sodium octafluoroprotactinate(V) (Na$_3$PaF$_8$) in I4/mmm, No. 139, +1.2% uniaxial strain along [001]
functional: GGA-PBEsol
remark: without LO-TO splitting
ω$_{max}$(Γ): 531 cm⁻¹